Calculated properties

| compound | symmetry | theory | result |
|---|---|---|---|
| Fe13Pt3(011) | #38 | DFT-r2SCAN | surface formation energy 2.28 J m⁻² |
| B4Mg5N8Na2 | #21 | DFT-r2SCAN | theoretical density 1.88 g cm⁻³; decomposition energy (negative if stable) 38 meV atom⁻¹; E_coh per atom 4.87 eV/atom |
| IrNaSi2 | #63 | DFT-r2SCAN | ΔEf -0.36 eV/atom |
| C2O6Pb | #122 | DFT-r2SCAN | volume per atom 15.7 Å³ per atom |